Computed values

crystal	symmetry	functional	result
Ge$_{31}$Si	R$\bar{3}$m, rhombohedral	DFT (r2SCAN)	bulk modulus 72 GPa
Ta3SbS6	P-62m	DFT (r2SCAN)	atomic volume 20.4 Å³ per atom